DFT results

| compound | system | method | remark | result |
|---|---|---|---|---|
| CO adsorbed on chlorinated α-Al2O3(0001) bearing 5.1 terminal Cl and 5.1 bridging OH per nm² | coverage 0.73 × 10¹⁴ cm⁻², molecular state | r2SCAN+rVV10 | not checked against measurements | adsorption energy (negative if bound) -0.26 eV |
| Si0.5Ge0.5(100), with OH on each dimer's Si and H on its Ge, on alternate sides of the row | etch step (*GeH)(*Si)2Si(OH) + H2O(g) → (*Si)2Si(OH)2 + *GeH2 (H2O breaking the Si-Ge dimer bond), at a site where one Si atom starts bonded to O at 1.66, Si at 2.35, Si at 2.37, Ge at 2.47 Å, 1.22 nm² cell | transition-state theory on ωB97M-V//r2SCAN+rVV10 | r2SCAN+rVV10 missed its lab check on barriers; one random arrangement of the alloy | log10 of the rate of crossing the barrier in s⁻¹ (from the gas at 1 Torr, per free site, 25 °C) -11.1; log10 of the rate of crossing the barrier in s⁻¹ (from the gas at 1 Torr, per free site, 250 °C) -5.4; log10 of the rate of crossing the barrier in s⁻¹ (from the gas at 1 Torr, per free site, 600 °C) -2.2; log10 of the rate constant of crossing the barrier in s⁻¹ (from the adsorbed state, 25 °C) -10.3; log10 of the rate constant of crossing the barrier in s⁻¹ (from the adsorbed state, 250 °C) -0.7; log10 of the rate constant of crossing the barrier in s⁻¹ (from the adsorbed state, 600 °C) 4.4 |
| bare buckled-dimer Si(100)-p(2×2) surface | band of the antisymmetric N-C stretch of CH3 bonded to N (the highest in wavenumber of 3 such; one mode per cell) at the reacting site after the step HfCp(NMe2)3 → Hf(C5H5)(NMe2)2* + NMe2*, cell area 1.2 nm² | rev-vdW-DF2 | not checked against measurements; the product may have lower forms | infrared intensity (per cell, field normal to the surface) 2.3 km/mol |
| gas-phase proton-transfer reaction SiCl3F + HCl → SiCl4 + HF | - | r2SCAN-D4//ωB97X-D3(BJ) | the same calculation in ωB97M-V missed its lab check on activation energies | activation enthalpy at 298 K (from separated reactants, singlet path) 159.6 kJ/mol |
| RuAl (CsCl structure) Σ3 (111)[1-10] STGB containing Ag substituted for Ru | 1.62 solute atoms/nm² | DFT (r2SCAN) | not checked against measurements; the solute's site lies off the boundary plane | segregation energy from the same sort of site in bulk RuAl (negative if bound) (most stable site) 0.30 eV |
| regular Si-Si bond with added F near the interface of SiO2 on relaxed Si0.25Ge0.75(001) | in the Si0.25Ge0.75, 0.7 Å away from interface 2 | HISS | one site in one model; a metastable level in HSE06; the same calculation in HSE06 missed its lab check | transition level above valence band of Si0.25Ge0.75 (+1/0) 0.60 eV |
| amorphous In-Zn oxide (In:Zn = 5:1) | O atom (bonded to 2 In and 1 Zn at 1.89 to 2.09 Å), defect-free, quenched sample 5 | r2SCAN with semicore states | such values missed their lab check; a learned potential made the glass | quadrupole coupling C_Q of ¹⁷O 5.35 MHz |
| reaction Mo(CH2CHCH2)Cp(CO)2* + O* → Mo(cyclo[CCHCHCHCH])(CH2CHCH2)(CO)2* + OH* on Mo(110) precovered with 9.1 O per nm² | surface cell area 1.75 nm² | r2SCAN+rVV10//rev-vdW-DF2 | the same calculation in rev-vdW-DF2 missed its lab check on clean surfaces' barriers; the clean surface's cell may differ in width | energy of the transition state less that on the clean surface, both relative to the gas 2.41 eV |